Simulation summary

At the PBEsol on HSE06 geometries level, a substitutional Mn impurity at the Ga site neighboring the N self-interstitial in wurtzite GaN (charge 0, spin 5/2, about C1 symmetry, nucleus: Mn with 5 N at 1.89 to 2.07 Å, part of the defect and with the most spin) (remark: transition-metal guests' couplings missed their lab check; a state with opposed spins is lower; not HSE06's ground state; the orbital term is left out, and may be large) shows a ⁵⁵Mn isotropic hyperfine coupling constant of -72.7 MHz and a uniaxial hyperfine parameter b of manganese-55 (defined by A∥ = a + 2b) of -18.6 MHz.
At the PBEsol on HSE06 geometries level, a substitutional Mn impurity at the Hf site in ordered Hf₀.₅Zr₀.₅O₂ (Pc, no. 7) (polar orthorhombic phase, Hf and Zr in alternate (001) planes, charge -2, spin 5/2, about C1 symmetry, nucleus: Mn with 6 O at 2.09 to 2.34 Å, part of the defect and with the most spin) (remark: transition-metal guests' couplings missed their lab check; the orbital term is left out, and may be large) shows a ⁵⁵Mn isotropic hyperfine coupling constant of -132 MHz and a uniaxial hyperfine parameter b of manganese-55 (defined by A∥ = a + 2b) of 0.64 MHz.
At the r2SCAN on HSE06 geometries level, a substitutional Mn impurity at the B site in BN (F-43m, no. 216) (charge 0, spin 2, about D2d symmetry, nucleus: Mn with 4 N at 1.81 to 1.82 Å, part of the defect and with the most spin) (remark: transition-metal guests' couplings missed their lab check; the ground state is unsure; the orbital term is left out, and may be large) shows a ⁵⁵Mn isotropic hyperfine coupling constant of -50.3 MHz and a uniaxial hyperfine parameter b of manganese-55 (defined by A∥ = a + 2b) of 9.09 MHz.
At the DD-PBE0 on HSE06 geometries level, a substitutional Mn impurity at the Si site in 3C-SiC (F-43m, no. 216) (3C polytype, charge +1, spin 1, about Td symmetry, nucleus: Mn with 4 C at 1.92 Å, part of the defect and with the most spin) (remark: transition-metal guests' couplings missed their lab check; may be spin-contaminated; the orbital term is left out, and may be large) shows a ⁵⁵Mn isotropic hyperfine coupling constant of -70.7 MHz and a uniaxial hyperfine parameter b of manganese-55 (defined by A∥ = a + 2b) of 0.00 MHz.